| Formula | Space group | Method | Remark | Pugh's ratio B/G | vl [km/s] | Shear sound velocity [km/s] | Debye-averaged speed of sound [km/s] | TD [K] | Lower limit of lattice thermal conductivity [W/m·K] |
|---|---|---|---|---|---|---|---|---|---|
| Mg2Pt3In2 | R-3m, #166 | r²SCAN | metallic, and in good metals electrons carry most of the heat | 2.46 | 4.08 | 2.09 | 2.34 | 264 | 0.66 |
| Mn2Ni9Pd | P4/mmm, #123 | r²SCAN | metallic, and in good metals electrons carry most of the heat | 2.06 | 5.94 | 3.23 | 3.60 | 476 | 1.4 |
| Mg2NbPd9 | P4/mmm, #123 | r²SCAN | metallic, and in good metals electrons carry most of the heat | 2.61 | 4.90 | 2.47 | 2.77 | 333 | 0.89 |
| Si2Te3 | P-31m | r2SCAN+rVV10 | - | 2.19 | 3.15 | 1.68 | 1.87 | 183 | 0.39 |
| BaSrCaMgSi2O8 | P3m1 | r²SCAN | - | 1.63 | 6.81 | 3.96 | 4.39 | 560 | 1.5 |
| MgCo2Ge2 | I4/mmm, #139 | r²SCAN | metallic, and in good metals electrons carry most of the heat | 3.06 | 5.31 | 2.53 | 2.85 | 346 | 0.96 |
| Mg2ZrRh3 | P-3m1, #164 | r²SCAN | metallic, and in good metals electrons carry most of the heat | 2.14 | 5.51 | 2.95 | 3.30 | 392 | 1.0 |
| Ni4CuIn | F-43m, #216 | r²SCAN | metallic, and in good metals electrons carry most of the heat | 2.87 | 5.18 | 2.52 | 2.84 | 365 | 1.1 |
| PtSO4 (platinum(II) sulfate) | Ibam, #72 | r2SCAN+rVV10 | - | 2.04 | 4.05 | 2.20 | 2.46 | 317 | 0.88 |
| Sr2Pt3In5 | Cmc21, #36 | r²SCAN | metallic, and in good metals electrons carry most of the heat | 2.90 | 3.43 | 1.67 | 1.87 | 196 | 0.46 |
| BaSrTiO4 | I4mm, #107 | r²SCAN | - | 1.86 | 6.15 | 3.44 | 3.83 | 468 | 1.2 |
| Sm2RuGe2 | C2/m | r²SCAN | metallic, and in good metals electrons carry most of the heat | 1.88 | 4.36 | 2.43 | 2.71 | 289 | 0.66 |